First-principles data

crystal; symmetry; system; method; remark; result
Re; P6_3/mmc; freestanding 0.45-nm-thick (0001)-oriented thin film, 2-atomic-layer film with current flowing along [11-20] at 300 K; RPBE on rescaled r2SCAN geometries; not checked against measurements; "Sharvin conductance per unit width with EF shifted by -0.2 eV 7.13 G₀/nm; Sharvin conductance per unit width with EF shifted by -0.1 eV 7.08 G₀/nm; Sharvin conductance per unit width with EF shifted by +0.1 eV 8.68 G₀/nm; Sharvin conductance per unit width with EF shifted by +0.2 eV 7.90 G₀/nm"
amorphous indium gallium oxide with an atomic In:Ga ratio of 1:1; -; "O atom (bonded to 4 In; 3.12 Å from the defect) at an O vacancy with one H 3.2 Å away (charge -1; as H on metal; the missing O was bonded to 1 In and 2 Ga; the metals nearest to the vacant site are In at 1.7 Å, Ga at 1.7 Å, Ga at 2.2 Å, Ga at 2.6 Å and Ga at 3.5 Å)"; r²SCAN; "not checked against measurements; a learned potential made the glass; metals trap two of the electrons, and in HSE06 such forms are almost never as stable as charge +1; includes a lasting rearrangement of the glass; without the cell's charged background, about 0.2 eV higher per unit of positive charge; with the core hole its sign may differ"; "ΔEB(O 1s, initial state) with respect to the pristine-film O average 0.23 eV; O 1s binding energy shift without final-state effects, relative to the same atom in the absence of the defect -0.12 eV"